DFT results

tetragonal BaCaZn (P4/nmm, no. 129) | r²SCAN+rVV10 | colour CIELAB (L*): 85 | colour CIELAB (a*): -2 | colour CIELAB (b*): 13 | colour CIELAB (C*): 13
rhombohedral Mn(H₂PO₂)₂ (R-3, no. 148) | r²SCAN | magnetic moment: 0.00 μB per atom